We ran r2SCAN on tetragonal Y4IrZn3 (P4/mmm, tetragonal) and found that its states at Fermi level with spin-orbit coupling is 0.68 per eV per atom and its cohesive energy with spin-orbit coupling is 3.91 eV/atom.